compound	symmetry	system	method	hydrolysis reaction energy ΔE for PH3 generation [eV per H₂O]
orthorhombic NiPt2P6	Pbca	anion: P	r²SCAN	-0.19
trigonal Ga23Si2As12P11	P3m1	anion: P	HSE06	-1.03